Calculated properties

a free-standing (101) film of 8 cation layers cut from polar orthorhombic (Pca21) HfO2, polar axis c, with 1 × (O replaced by N on the positive face and H⁺ added on the negative face) per 36 Å² cell / r2SCAN+rVV10 (remark: not checked against measurements) / cation-plane spacing d(7–8), numbered inwards from the face at the positive end of the polarisation 1.615 Å
Si–Si bond rupture in aqueous medium with F⁻ as the etching species (silicon represented by the cluster SiH(OH)2–SiH3), 3 further explicit waters, etchant at 1 mol/L, an alternative to the lowest path found, associative path / ωB97M-V/C-PCM//B3LYP-D4 (remark: this method missed its lab check) / largest free energy barrier at 25 °C measured from the reactants or any preceding minimum 31.8 kJ mol⁻¹